First-principles data

At the DFT (r2SCAN) level, Rh5Sn (Cmmm) (remark: metallic, and in good metals electrons carry most of the heat) shows a bulk/shear modulus ratio of 2.36, a longitudinal speed of sound of 5.61 km/s, a transverse speed of sound of 2.92 km/s, a mean sound velocity vm of 3.27 km/s, a Debye characteristic temperature of 398 K and a κ_min of 1.1 W/m·K.